P-type transport in beta-diplatinum silicide was studied in HSE06 + SOC, where its thermoelectric power (TEP) at 900 K with doping of 1e+18 per cubic centimetre equals 21 μV K⁻¹, its thermoelectric power (TEP) at 900 K with doping of 1e+19 per cubic centimetre equals 21 μV K⁻¹, its thermoelectric power (TEP) at 900 K with doping of 1e+20 per cubic centimetre equals 21 μV K⁻¹ and its thermoelectric power (TEP) at 900 K with doping of 1e+21 per cubic centimetre equals 20 μV K⁻¹.

P-type transport in monoclinic BiTeSe3 (P21/m) was studied in r²SCAN + SOC (remark: The undoped crystal's own electrons and holes change the coefficient by 10 μV/K or more up to 10²¹ per cm³ at 300 K, up to 10²¹ at 600 K and up to 10²¹ at 900 K, and the second set's often at heavier doping and lower temperature too. Those values, of which some even have their sign reversed, hang on the overlap, and on giving electrons and holes the same relaxation time. r2SCAN can close a real gap. HSE06 gives these bands no gap), where its thermoelectric power (TEP) at room temperature with doping of 1e+18 per cubic centimetre equals -1 μV K⁻¹, its thermoelectric power (TEP) at room temperature with doping of 1e+19 per cubic centimetre equals -1 μV K⁻¹, its thermoelectric power (TEP) at room temperature with doping of 1e+20 per cubic centimetre equals 0 μV K⁻¹ and its thermoelectric power (TEP) at room temperature with doping of 1e+21 per cubic centimetre equals 4 μV K⁻¹.

Within r2SCAN meta-GGA, orthorhombic ordered Mg0.25Cd0.75O (Cmmm) is found to have a one-dimensional r.m.s. amplitude of vibration of magnesium atoms at 298 K of 0.084 Å, a one-dimensional r.m.s. amplitude of vibration of cadmium atoms at 298 K of 0.074 Å and a one-dimensional r.m.s. amplitude of vibration of oxygen atoms at 298 K of 0.086 Å.

Within r2SCAN meta-GGA, sodalite-type Sr4Al6O12S (at 300 kelvin) is found to have a median free path of the heat carriers of 2.7 nm, a median speed of heat-carrying phonons of 2.4 km/s and a κ-weighted median phonon relaxation time of 1.3 ps.

Within r2SCAN meta-GGA, YGaIrO6 (P-31c) is found to have a mean force-constant self-term for Y of 157 N/m, a mean force-constant self-term for Ga of 253 N/m, a mean force-constant self-term for Ir of 770 N/m and a mean force-constant self-term for O of 220 N/m.

Na2Mn(SO4)2·4H2O (P21/c) was studied in r²SCAN+U and HSE06, where its high-frequency dielectric constant ε∞ equals 2.25, its ionic dielectric constant equals 3.82, its refraction index equals 1.50, its optical anisotropy Δn equals 0.007, its sub-bandgap reflectance equals 0.040 and its clamped-ion polarisability equals 17.7 Å³ per formula unit.

monoclinic K2MoO2S2 (potassium dithiomolybdate) (C2/c) was studied in r²SCAN+rVV10 (remark: without LO-TO splitting), where its highest phonon wavenumber at q = 0 (without LO–TO splitting) equals 882 cm^-1.

Within r²SCAN + SOC, n-type carriers in monoclinic Na2Zn2O3 (P21/c) is found to have a thermoelectric power (TEP) at 900 K with doping of 1e+18 per cubic centimetre of -477 μV K⁻¹, a thermoelectric power (TEP) at 900 K with doping of 1e+19 per cubic centimetre of -282 μV K⁻¹ and a thermoelectric power (TEP) at 900 K with doping of 1e+20 per cubic centimetre of -116 μV K⁻¹.